Calculated properties

1. CCHC adsorbate on Ru(10-11): rev-vdW-DF2 net Bader charge of the adsorbate -1.17 e, work function change upon adsorption at one adsorbate per 0.93 nm² -0.28 eV, highest-frequency harmonic mode of the adsorbate 3012 cm⁻¹
2. CCHCHCHCC on Si-terminated TiSi(210) (b < c < a setting): rev-vdW-DF2 net Bader charge of the adsorbate -3.05 e, work function change upon adsorption at one adsorbate per 0.97 nm² -0.18 eV, highest-frequency harmonic mode of the adsorbate 3060 cm⁻¹
3. C(CCH)CHCHCHCH ring adsorbed on Mo(110): rev-vdW-DF2 net Bader charge of the adsorbate -1.88 e, work function change upon adsorption at one adsorbate per 1.12 nm² -0.65 eV, highest-frequency harmonic mode of the adsorbate 3086 cm⁻¹
4. SiHN(C(CH3)(NCH(CH3)2))(CH(CH3)2) adsorbed on Ni/Si-terminated NiSi(111): rev-vdW-DF2 (remark: the surface itself rearranges) net Bader charge of the adsorbate -0.23 e, work function change upon adsorption at one adsorbate per 1.54 nm² -1.35 eV, highest-frequency harmonic mode of the adsorbate 3161 cm⁻¹
5. CH2CCHC on O/Ir(111) at an O precoverage of 3.9 atoms/nm², 1.03 nm² cell: rev-vdW-DF2 net Bader charge of the adsorbate -0.47 e, ΔWF on adsorption -0.65 eV, highest-frequency harmonic mode of the adsorbate 3043 cm⁻¹
6. NH2NH adsorbed on Rh(111): rev-vdW-DF2 net Bader charge of the adsorbate -0.14 e, work function change upon adsorption at one adsorbate per 1.01 nm² -1.10 eV, highest-frequency harmonic mode of the adsorbate 3370 cm⁻¹
7. H2 adsorbed on α-cristobalite SiO2(101) with 4.9 single silanols per nm², coverage 0.61 per nm², intact: r²SCAN+rVV10 net Bader charge of the adsorbate 0.00 e, vacuum-level change caused by the adsorbate -0.02 eV
8. clean monoclinic HfO2(-111) substrate after Cl2 adsorption, coverage 0.76 per nm², intact: r²SCAN+rVV10 (remark: at best metastable, as a reacted form is lower in r2SCAN+rVV10) net Bader charge of the adsorbate -0.11 e, vacuum-level change caused by the adsorbate -0.07 eV